Computed values

Formula	System	measured	Method	Calculated bandgap energy [eV]
rutile TiO2	applied [100]–[001] shear of +1.5%	unstrained TiO2 (rutile, P42/mnm): band gap = 3.1 eV (nominal reported gap)	B3LYP	3.65